Calculated properties

HSE06 on r2SCAN+rVV10 geometries gives HfO$_2$:Y (6.25 cat%) in the monoclinic P21/c phase with compensating V_O on 1.56% of sites (fully relaxed Hf$_{30}$Y$_2$O$_{63}$ supercell, one special quasi-random structure) (remark: not checked against measurements) an energy difference from the polar Pca2_1 phase, E − E(Pca2_1) of -58.9 meV per formula unit. HSE06 on r2SCAN+rVV10 geometries gives tetragonal P42/nmc ZrO$_2$ with Al substituting 6.25% of the cation sites and F substituting 3.12% of the anion sites (fully relaxed Zr$_{30}$Al$_2$O$_{62}$F$_2$ supercell, one special quasi-random structure) (remark: the same calculation in r2SCAN+rVV10 missed its lab check) an energy difference from the polar Pca2_1 phase, E − E(Pca2_1) of 7.1 meV per formula unit. r2SCAN+rVV10 gives non-polar orthorhombic (Pbcn) HfO2 with Zr on 75% of the cation sites, with the dopants filling adjacent cation planes in turn, normal to the polar phase's b axis (no external stress, supercell composition Zr$_{24}$Hf$_8$O$_{64}$) (remark: not checked against measurements) an energy difference from the polar Pca2_1 phase, E − E(Pca2_1) of 98.8 meV per formula unit. GGA-PBEsol predicts that antipolar o-HfO$_2$ (Pbca) with 12.5% of cation sites occupied by La and 12.5% by Nb (fully relaxed Hf$_{24}$La$_4$Nb$_4$O$_{64}$ supercell, one special quasi-random structure) (remark: not checked against measurements) has an energy difference from the polar Pca2_1 phase, E − E(Pca2_1) of -3.6 meV per formula unit. GGA-PBEsol gives tetragonal (P42/nmc) Hf0.5Zr0.5O2 with La on 12.5% of the cation sites, Ce on 6.25% of the cation sites and compensating vacancies on 3.12% of the O sites (stress-free, one quasi-random Hf13Zr13La4Ce2O62 cell) (remark: the same calculation in r2SCAN+rVV10 missed its lab check; the polar phase is strongly distorted; the tetragonal cell is distorted, and is tetragonal only on average) an energy difference from the polar Pca2_1 phase, E − E(Pca2_1) of -13.3 meV per formula unit. LDA predicts that non-polar orthorhombic (Pbcn) HfO2 with uncompensated vacancies on 1.56% of the O sites (no external stress, supercell composition Hf$_{32}$O$_{63}$) (remark: not checked against measurements) has an energy difference from the polar Pca2_1 phase, E − E(Pca2_1) of 139.5 meV per formula unit. GGA-PBEsol gives tetragonal (P42/nmc) Hf0.5Zr0.5O2 with Zn on 3.12% of the cation sites and compensating vacancies on 1.56% of the O sites (stress-free, one quasi-random Zr16Hf15ZnO63 cell) (remark: the same calculation in r2SCAN+rVV10 missed its lab check) an energy difference from the polar Pca2_1 phase, E − E(Pca2_1) of 31.6 meV per formula unit. LDA predicts that antipolar orthorhombic Hf$_{0.5}$Zr$_{0.5}$O$_2$ (space group Pbca) in which lanthanum substitutes for 12.5% of the cations and fluorine for 6.25% of the anions (fully relaxed Hf$_{14}$Zr$_{14}$La$_4$O$_{60}$F$_4$ supercell, one special quasi-random structure) (remark: not checked against measurements) has an energy difference from the polar Pca2_1 phase, E − E(Pca2_1) of -5.5 meV per formula unit. LDA gives tetragonal ZrO$_2$ (P42/nmc) with cation sites 3.12% occupied by Ge and O sites 3.12% vacant, uncompensated (fully relaxed Zr$_{31}$GeO$_{62}$ supercell, one special quasi-random structure) (remark: the same calculation in r2SCAN+rVV10 missed its lab check) an energy difference from the polar Pca2_1 phase, E − E(Pca2_1) of -14.1 meV per formula unit. HSE06 on r2SCAN+rVV10 geometries predicts that antipolar orthorhombic (Pbca) HfO2 with Al on 12.5% of the cation sites and compensating vacancies on 3.12% of the O sites, with the dopants filling adjacent cation planes in turn, normal to the polar phase's b axis (no external stress, supercell composition Hf$_{28}$Al$_4$O$_{62}$) (remark: not checked against measurements) has an energy difference from the polar Pca2_1 phase, E − E(Pca2_1) of 15.5 meV per formula unit. LDA gives Al,Ga-codoped m-ZrO$_2$ (P21/c), 3.12% Al and 3.12% Ga per cation site, compensating V_O on 1.56% of O sites (fully relaxed Zr$_{30}$AlGaO$_{63}$ supercell, one special quasi-random structure) (remark: not checked against measurements) an energy difference from the polar Pca2_1 phase, E − E(Pca2_1) of -34.9 meV per formula unit. r2SCAN+rVV10 predicts that tetragonal (P42/nmc) HfO2 with La on 12.5% of the cation sites and Mo on 6.25% of the cation sites (stress-free, one quasi-random Hf26La4Mo2O64 cell) (remark: this method missed its lab check; the tetragonal cell is distorted, and is tetragonal only on average) has an energy difference from the polar Pca2_1 phase, E − E(Pca2_1) of -17.1 meV per formula unit.